We ran rev-vdW-DF2 on H2O adsorbed on Rh(111) precovered with 1.9 (MeCp) per nm² (1.57 nm² cell) and found that its longest O–H bond in the adsorbed species is 0.99 Å.